First-principles data

* Ta2Cu (space group I4/mcm): r2SCAN spectral bandwidth of optical hyperbolicity 0.00 eV, CIE 1976 a,b chroma 7, CIELAB L* 80.7, CIELAB red–green component 2, b* 6, lowest of the three principal plasma energies 3.52 eV
* Pr2Ni3Ge5 (space group Ibam): r2SCAN formation energy per atom -0.67 eV/atom
* Sr2MgAs2 (space group Ibam): r²SCAN+rVV10 net magnetization 0.00 μ_B/atom
* Bi2Sb2S3 (space group R-3m): HSE06+D3 volume per atom 25.9 Å3/atom
* MgBe2Se3 (space group Cmc21), (010) slab: r2SCAN E_surf 0.47 J/m²
* BiMg2FeO6 (space group R3): r²SCAN+U ρ 6.06 g cm⁻³, formation energy with respect to competing phases 16 meV atom⁻¹
* AgCu2SbS4 (space group Pmn21): HSE06 calculated direct band gap 0.54 eV
* Mg2VO3 (space group P-3m1): r²SCAN, with HSE06's ε∞ εs 9.3
* Ti5Be3 (space group P4/mmm), (110) slab: r2SCAN vacuum work function 4.31 eV
* Cs2GeAs2 (space group Ibam): vdW-DF-cx volume per atom 35.9 Å3/atom
* Sc4Pt3Al16 (space group P4/mmm), (101) slab: r2SCAN E_surf 1.49 J/m²
* ordered CaTe0.5Se0.5 (space group R3m): r²SCAN+rVV10 ρ 3.05 g cm⁻³, formation energy with respect to competing phases 355 meV atom⁻¹, cohesive energy of the solid 4.19 eV/atom
* Rb2Li2GeO4 (space group P-1): r²SCAN, harmonic lowest zone-center optical phonon frequency from r2SCAN (imaginary modes shown as negative) 59 cm^-1, largest vibrational wavenumber at the Brillouin-zone centre (r2SCAN, LO shift omitted) 767 cm^-1, minimum r2SCAN phonon frequency at cell-doubling zone-boundary points (negative if imaginary) 35 cm^-1, largest imaginary phonon frequency (r2SCAN, given as negative, 0 if none) 0 cm^-1, highest phonon frequency calculated with r2SCAN 792 cm^-1, mean vibrational frequency from the r²SCAN functional 328 cm^-1
* PbVO3 (space group P4mm): r2SCAN ρ 7.44 g cm⁻³, formation energy with respect to competing phases 25 meV atom⁻¹, cohesive energy of the solid 5.33 eV/atom
* Ba2Zn (space group I4/mmm): vdW-DF3-opt2 ρ 4.59 g cm⁻³, formation energy with respect to competing phases -11 meV atom⁻¹, density of states at the Fermi energy 1.16 per eV per atom
* Ta3O7F (space group Cmm2), (110) slab: r2SCAN E_surf 0.75 J/m²
* Ni3Be2Si (space group P-3m1), (11-20) surface, no spin: PBEsol vacuum work function 5.16 eV
* Bi4Ta2O11 (space group P-1), gap: HSE06, wavelength: 589, thickness: 500: r²SCAN with independent particles and HSE06's gap, at 589 nm index of refraction at λ = 589 nm (if hν is below the direct bandgap) 2.40, birefringence at 589 nm (if below the direct band gap) 0.040
* half-Heusler MnNiSb: PBEsol average phonon-limited current spin polarization 100 %, highest spin polarisation of the phonon-limited conductivity along any direction 100 %, abs(mean current spin polarization), e–ph scattering only 100 %, phonon contribution to the resistivity at T = 300 K along the best-conducting axis 9.19 uOhm cm
* ZrTiPd (space group Amm2): r2SCAN volume per atom 18.1 Å3/atom
* TaNb2Mo2 (space group Cmcm), (001) surface: r2SCAN vacuum work function 4.64 eV
* Zr5TaC6 (space group C2/m): linear response in r²SCAN total EPC strength 0.34
* LiAsTeO6 (space group P-31c), temperature: 300: Boltzmann equation in PBEsol average fractional linewidth Γ/ω at T = 300 K from the phonon BTE with PBEsol force constants 11.54 %
* HfTiZnN (space group P63mc): r2SCAN compression modulus 150 GPa